First-principles data

Ta₅Ir₂B₁₃ (P-6m2, no. 187) was studied in DFT-PBE, where its mean atomic volume equals 10 Å³ per atom.